formula; case; theory; remark; E_vac − E_F [eV]
Hf2ZrSe6; 2D sheet, biaxial strain ε_∥ = -3%; GGA-PBE; -; 5.10
SnTe2; 2D sheet; GGA-PBEsol; doubtful; 5.10
VSSe; 2D sheet; GGA-PBE; -; 5.20
SnSeTe; 2D sheet; HSEsol; doubtful: this k-mesh is coarse for a metal; 5.44